Computed values

Formula	Space group	Case	Method	Remark	ΔEf [eV]
CaAuAgIn	F-43m	neutral In vacancy, 32-atom cell, from the pure elements	r2SCAN+SOC	doubtful: it includes the strain energy of another functional's geometry	1.59
Al₃NiNb₂	P6₃/mmc	neutral Al-on-Ni antisite defect (AlNi), 36-atom supercell, referenced to the pure elements	r2SCAN	-	0.80
Zr4C2SbS	P-6m2	neutral Zr vacancy (site 2 of 2), 32-atom cell, from the pure elements	r2SCAN	-	4.08
ZnHgCdSe₃	P3m1	neutral Se-on-Hg antisite defect (SeHg) (site 1 of 2), 36-atom supercell, referenced to the pure elements	MS-B86bl	doubtful: it includes the strain energy of another functional's geometry	1.57
ordered Ta₀.₅Nb₀.₅WCo₄	P3m1	neutral Co vacancy (VCo) (site 1 of 4), 36-atom supercell, referenced to the pure elements	r2SCAN	doubtful: the cells may be in different spin or electronic states, so their differences needn't come from the stated change	-1.51
CoTeBr	Cm	neutral Te vacancy (VTe), 36-atom supercell, referenced to the pure elements	r2SCAN+rVV10	doubtful	1.82
MgCaP	I4/mmm	neutral Mg vacancy (VMg), 30-atom supercell, referenced to the pure elements	r2SCAN	-	0.81
Cd3Hg3Zn2Se8	Cmm2	neutral Hg vacancy (site 1 of 2), 32-atom cell, from the pure elements	PBEsol	-	2.19